{"compound": "CsCl-type ScRu", "system": "under 12 GPa", "method": "MACE-MPA-0 (machine-learned potential)", "remark": "without LO-TO splitting", "ω_max(Γ) [1/cm]": 191}
{"compound": "SrSc2ZrO6", "space_group": "R32", "method": "PBE", "heat of formation [eV atom⁻¹]": -3.23}
{"compound": "HfZrS4", "system": "ultrathin sheet, biaxially strained in plane by +6%", "method": "PBEsol", "remark": "doubtful: the result may have an error that comes from the set-up or the analysis", "electron effective mass [m₀]": 0.59}
{"compound": "MnVC2", "space_group": "P-6m2", "method": "PBEsol", "theoretical E_gap [eV]": 0.00}
{"compound": "RbTlBi2O4", "space_group": "C2", "system": "under uniaxial strain of -1% in the [100] direction", "method": "HSE06@PBE", "theoretical smallest direct gap [eV]": 3.259}
{"compound": "CoNiO2", "space_group": "R-3m", "system": "-2.4% isotropic strain within the (11-20) plane", "method": "rigid-ion Morse (force field)", "volume per atom [A^3/atom]": 9.1}
{"compound": "InGa3Al2N6", "space_group": "Cm", "method": "PET-MAD-S 1.6 (machine-learned potential)", "volume per atom [A^3/atom]": 11.7}
{"compound": "CrTaN2", "space_group": "R-3m", "method": "r²SCAN", "remark": "doubtful: it includes the strain energy of another functional's geometry", "heat of formation [eV atom⁻¹]": -0.83}
{"compound": "rhombohedral Sb", "space_group": "R-3m", "system": "+1.5% uniaxial strain along [11-20]", "method": "PET-MAD-S 1.6 (machine-learned potential)", "lowest optical-branch frequency at the BZ center (negative for an imaginary mode) [1/cm]": 115.0}
{"compound": "Y3Sc3InN7", "space_group": "R3m", "system": "uniaxially strained by +3% along [0001], zero transverse strain", "method": "PBE", "⟨dNN⟩ [Å]": 2.366, "minimum first-shell distance around In [Å]": 2.390, "d_max from In to its first coordination shell [Å]": 2.390}
{"compound": "Au2MnSn", "space_group": "Fm-3m", "method": "PBEsol", "heat of formation [eV atom⁻¹]": 0.00}
{"compound": "Sr2HfTiO6", "space_group": "P4/mmm", "method": "PBE", "a [Å]": 5.707, "unit-cell parameter c [Å]": 4.069, "calculated density [g/cm³]": 6.236, "⟨dNN⟩ [Å]": 2.162, "minimum first-shell distance around Hf [Å]": 2.034, "d_max from Hf to its first coordination shell [Å]": 2.074}